Calculated properties

Compound  Symmetry  Theory  Result
monoclinic C<sub>2</sub>H<sub>7</sub>BF<sub>4</sub>N<sub>4</sub>O  P2<sub>1</sub>/c  DFT-HSE06  calculated band gap 6.6 eV
cubic TaWFe<sub>4</sub>  F-43m  DFT-r2SCAN  states at Fermi level with spin-orbit coupling 0.58 per eV per atom; cohesive energy with spin-orbit coupling 5.57 eV/atom